DFT results

1. Mg₃GeTe [P4/nmm]: r2SCAN+rVV10 cell volume per atom 25.6 Å³/atom
2. In₇AlP₈ [F-43m]: HSE net magnetic moment μ 0.00 μB per atom
3. Ag₂₄As₇PS₃₂ [Cm]: r2SCANh mass density 4.80 g/cm3, decomposition energy (negative if stable) -1 meV atom⁻¹
4. Cs₂HfSe₃ [C2/m]: r2SCAN+rVV10 net magnetic moment μ 0.00 μB per atom
5. Ga₁₅BiAs₁₆ [I-43m]: r²SCAN net magnetic moment μ 0.00 μB per atom
6. HgW₂S₄ [P-3m1]: r²SCAN mass density 8.16 g/cm3, decomposition energy (negative if stable) 14 meV atom⁻¹, atomization energy per atom 4.79 eV atom⁻¹
7. inverse perovskite Ba₃SiO, point defect La_Ba: a hydrogen-like model (on r2SCAN+rVV10's band mass) (remark: a hydrogen-like estimate) E_C − E_D for the La donor 0.00 eV, ionisation energy of the defect's deepest level with respect to the closer band edge 0.00 eV
8. LiMgInTe₃ [Cc]: r²SCAN dE_g/dT near 300 K (fixed lattice, r2SCAN phonons) -0.811 meV/K
9. ZnBe3Te4 [Pmn21]: r2SCAN+rVV10 cell volume per atom 23.7 Å³/atom
10. NaTa₁₂Nb₄W₅TeSe [Amm2]: r²SCAN (remark: with most of the surface rearranged) crystal elongation from the Wulff construction 1.01, flatness of the Wulff construction 8.09, surface area fraction of the dominant form on the equilibrium crystal shape 81 %, mean surface energy of the equilibrium morphology 0.62 J/m², sphericity Ψ of the equilibrium particle shape 0.49
11. RaSr₂(O₂)₃ [C2/c]: derived from HSE06, and from the study of self-trapping (r2SCAN, with the carrier's self-interaction removed), with any spin-orbit correction calculated conduction band minimum relative to the small hole polaron level, with any spin-orbit correction to E_g 1.99 eV
12. CuZn₇Al₇GeP₈S₈ [Cm]: r2SCANh calculated band gap 1.57 eV
13. BaTiO3 [C2221]: r²SCAN calculated band gap 2.56 eV [measured: BaTiO3 (P4mm): band gap = 3.25 eV]
14. Pb₂Bi₂₃MnThTeSe₁₈S₃ [P1]: r2SCAN+rVV10 (remark: the magnetic order is undecided) highest magnetic moment on any atom 4.44 Bohr magnetons, net magnetization 0.04 T, absolute value of the spin polarization at E_F 4 %, energy by which FM order is favored over the best competing order 1 meV per magnetic atom
15. Au₃Ti₇N₅ [P3m1]: r²SCAN cell volume per atom 12.1 Å³/atom
16. Bi₆Ti₄O₁₇ [P1]: r²SCAN formation energy -2.21 eV atom⁻¹
17. Cs2InRhTe2Se2 [R-3m]: r²SCAN net magnetic moment μ 0.00 μB per atom
18. Mg2SeS [R-3m]: the study of doping limits (r2SCAN+rVV10, against HSE06's band edges) p-type pinning energy relative to the VBM -0.22 eV, n-type doping limit below the conduction band minimum -0.07 eV, max(n-type doping limit below CBM, p-type doping limit above VBM) -0.07 eV
19. MgZnPN3 [Cc]: r2SCAN+rVV10 mass density 4.26 g/cm3, decomposition energy (negative if stable) 1 meV atom⁻¹, atomization energy per atom 4.46 eV atom⁻¹
20. CsTaWO₅F₂ [P1]: HSE calculated lowest direct bandgap 4.24 eV
21. Li(AsF₅)₁₅(BF₄) [P3m1]: rev-vdW-DF2 mass density 3.03 g/cm3, decomposition energy (negative if stable) 21 meV atom⁻¹
22. CaNiSi [P21/c]: r²SCAN calculated band gap 0.00 eV
23. Ta₄₈PdSi₁₅ [P1]: r²SCAN cell volume per atom 16.8 Å³/atom
24. HfMnHg [P4/nmm]: r²SCAN cell volume per atom 18.9 Å³/atom